We ran r2SCAN with half a core hole on an O atom (neighbours Ga at 1.85 Å (which has 4 O), In at 2.06 Å (5 O), In at 2.14 Å (5 O); 2.33 Å from the defect) at an O vacancy (charge +2; the missing O was bonded to 2 In and 1 Ga; nearest metals In at 2.5 Å, Ga at 2.6 Å, In at 2.6 Å, In at 3.2 Å and In at 3.5 Å) in non-crystalline In–Ga–Zn oxide with [In]:[Ga]:[Zn] = 4:1:1 (broadening of 1 eV, energy axis shifted so the ZnO peak matches experiment) (remark: such values missed their lab check; a learned potential made the glass) and found that its E$_{onset}$ (O K-edge, σ = 0.25 Mb) is 532.02 eV, its intensity-weighted mean energy of the O K-edge absorption (528–548 eV) is 538.62 eV, its X-ray absorption peak energy E$_p$ (O K edge, 1st of 3 peaks) is 534.5 eV, its O K-edge NEXAFS peak energy (2nd peak out of 3) is 538.5 eV and its O K-edge XAS peak energy E$_{peak}$ (3rd of 3) is 543.8 eV.